DFT results

Q: What does r2SCAN+U give for NiAlW<sub>2</sub>O<sub>8</sub> (space group No. 1)?
A: The stiffness coefficient c<sub>45</sub> is -9.2 GPa, the stiffness coefficient c<sub>46</sub> is -1.9 GPa and the stiffness coefficient c<sub>56</sub> is -4.6 GPa.